DFT results

Formula; Case; Theory; Charge on the Sc atom from Hirshfeld population analysis (HPA) [e]; Hirshfeld fragment charge of each methoxido ligand [e]
gaseous Sc(OMe)3; name: trimethoxoscandium; ωB97X-D3(BJ); 0.84; -0.28